Computed values

Li2Ca2Ta3O10 (I4/mmm, #139), r²SCAN geometry by r²SCAN+SOC + Boltzmann transport with a constant mean free path (remark: not checked against measurements) -> [ρ(B) − ρ(0)]/ρ(0) (orbital, B ⊥ J, mean of three axes, Bλ = 100 T nm) 0.59 %, [ρ(B) − ρ(0)]/ρ(0) (orbital, B ⊥ J, mean of three axes, Bλ = 1000 T nm) 40 %, ordinary (orbital) longitudinal magnetoresistance averaged over three axes at a field–mean-free-path product of 100 T nm 0.004 %, ordinary (orbital) longitudinal magnetoresistance averaged over three axes at a field–mean-free-path product of 1000 T nm 0.063 %
α-cristobalite SiO2(101) with single silanols (one OH per surface Si) at 4.9 per nm², reaction Zr-O-H* + HfCl4 → Zr-O-HfCl3* + HCl (next cycle's ligand exchange; following O-H* + ZrCl4 → O-ZrCl3* + HCl and then O-ZrCl3* + H2O → O-ZrCl2(OH)* + HCl and then O-ZrCl2(OH)* + H2O → O-ZrCl(OH)2* + HCl and then O-ZrCl(OH)2* + H2O → O-Zr(OH)3* + HCl; the grafted Zr is bonded to one O and one OH of the surface), in-plane supercell area 1.63 nm² by r²SCAN+rVV10 -> net charge of the reacting Hf atom from Bader analysis of the transition state 2.55 e, net charge of the reacting Cl atom from Bader analysis of the transition state -0.38 e